- H-doped rutile GeO2 (P42/mnm) with 2.08% of the O sites substituted (1.5×10²¹ cm⁻³), periodic array of neutral dopants, at the undoped r2SCAN lattice, no spin-orbit coupling: HSE06 on r2SCAN geometries (remark: not checked against measurements; the Fermi level is uncertain) Fermi level above the conduction band edge 0.898 eV
- Zn2SnO4 (P4122) with Ta replacing 25% of the Sn atoms, i.e. 3.1×10²¹ Ta atoms per cm³, periodic array of neutral dopants, at the undoped r2SCAN lattice, no spin-orbit coupling: HSE06 on r2SCAN geometries (remark: not checked against measurements) Fermi level above the conduction band edge (undoped host with as many electrons in jellium) 2.056 eV
- ZnO:As (P63mc, [As] = 2.6×10²¹ cm⁻³, 6.25% of Zn sites), periodic array of neutral dopants, at the undoped r2SCAN lattice, site symmetry m, no spin-orbit coupling: r2SCAN (remark: not checked against measurements; the Fermi level is uncertain) Fermi level above the conduction band edge 1.230 eV